DFT results

Li2Fe3Al3Zr2Ti2O18 in P321 by r2SCAN meta-GGA → crystallographic density D$_{x}$ 4.44 g/cc, cohesive energy per atom 6.16 eV per atom
W$_{3}$RhP$_{2}$ in No. 11 by r2SCAN+rVV10 → crystallographic density D$_{x}$ 13.93 g/cc, decomposition energy (negative if stable) 223 meV/atom, cohesive energy per atom 6.56 eV per atom, DOS at the Fermi level 0.58 per eV per atom
BaMgTe$_{2}$ in No. 62 by r2SCAN+rVV10 → crystallographic density D$_{x}$ 4.98 g/cc, decomposition energy (negative if stable) 37 meV/atom, cohesive energy per atom 3.80 eV per atom
Sr2ZnSeO6 in Fm-3m by r2SCAN meta-GGA → crystallographic density D$_{x}$ 5.96 g/cc, decomposition energy (negative if stable) 49 meV/atom, cohesive energy per atom 4.46 eV per atom
TiSn$_{3}$O$_{5}$ in No. 15 by r2SCAN+rVV10 → crystallographic density D$_{x}$ 5.33 g/cc, decomposition energy (negative if stable) 56 meV/atom, cohesive energy per atom 5.33 eV per atom
ScCr$_{3}$As$_{3}$ in No. 12 by r2SCAN+rVV10 → crystallographic density D$_{x}$ 5.65 g/cc, decomposition energy (negative if stable) 201 meV/atom, cohesive energy per atom 4.01 eV per atom, DOS at the Fermi level 0.29 per eV per atom
InAlNbSe$_{5}$ in No. 5 by r2SCAN+rVV10 → crystallographic density D$_{x}$ 4.97 g/cc, decomposition energy (negative if stable) 50 meV/atom, cohesive energy per atom 4.19 eV per atom
Cd4NiO5 in R-3m by r2SCAN+U → crystallographic density D$_{x}$ 8.01 g/cc
Sc3AlTe6 in Cm, no spin by r2SCAN+rVV10 → crystallographic density D$_{x}$ 5.03 g/cc, cohesive energy per atom 4.36 eV per atom
La$_{2}$MgSnTe$_{6}$ in No. 25 by r2SCAN+rVV10 → crystallographic density D$_{x}$ 6.10 g/cc, decomposition energy (negative if stable) 31 meV/atom, cohesive energy per atom 4.09 eV per atom, DOS at the Fermi level 0.21 per eV per atom
Ga$_{5}$Si in No. 51 by r2SCAN meta-GGA → crystallographic density D$_{x}$ 5.68 g/cc, decomposition energy (negative if stable) 132 meV/atom, cohesive energy per atom 3.01 eV per atom, DOS at the Fermi level 0.33 per eV per atom
Cs$_{2}$SrCdI$_{6}$ in No. 146 by r2SCAN+rVV10 → crystallographic density D$_{x}$ 4.13 g/cc, decomposition energy (negative if stable) 82 meV/atom, cohesive energy per atom 2.81 eV per atom
NaSiB$_{3}$ in No. 166 by r2SCAN meta-GGA → crystallographic density D$_{x}$ 2.35 g/cc, cohesive energy per atom 5.02 eV per atom
TiPtCu$_{2}$ in No. 8 by r2SCAN meta-GGA → crystallographic density D$_{x}$ 11.25 g/cc, decomposition energy (negative if stable) 11 meV/atom, cohesive energy per atom 5.04 eV per atom, DOS at the Fermi level 0.43 per eV per atom
B20 PtAl in No. 198 by r2SCAN meta-GGA → crystallographic density D$_{x}$ 12.70 g/cc, decomposition energy (negative if stable) -82 meV/atom, cohesive energy per atom 5.75 eV per atom, DOS at the Fermi level 0.14 per eV per atom; vs experiment: density = 12.8 g/cm³ (X-ray)
WCr3Pt4 in C2/m by r2SCAN meta-GGA → crystallographic density D$_{x}$ 15.63 g/cc, decomposition energy (negative if stable) 323 meV/atom, cohesive energy per atom 5.24 eV per atom, DOS at the Fermi level 0.68 per eV per atom